Calculated properties

1. orthorhombic RbO2Cl in Cmcm, No. 63: r²SCAN+D4 average volume per atom 20 Å^3/atom
2. GaSCl in P21/m, on the lattice of AlSCl: DFT (LDA) lowest Γ-point phonon frequency excluding acoustic modes (imaginary reported as negative) 59.68 cm-1
3. tetragonal PbCs2F2Cl2 in I4/mmm, No. 139: DFT-PBEsol E_f -2.2 eV per atom
4. rhombohedral ordered In0.8Ga0.2Sb in R3m, No. 160: DFT-PBEsol bulk modulus K 44 GPa